Computed values

r2SCAN-D4//ωB97X-D3(BJ) run on gas-phase dissociative electron attachment e⁻ + SnCl3(NHMe) → SnCl3 + NHMe⁻ (remark: not checked against measurements) finished: 0 K thermochemical limit for the reaction = 2.19 eV
ωB97M-V//ωB97X-D3(BJ) run on ion-pair dissociation of gaseous WS into W⁺ and S⁻ by electron impact (remark: not checked against measurements; a ground state's spin is unsure) finished: 0 K thermochemical limit for the reaction = 10.54 eV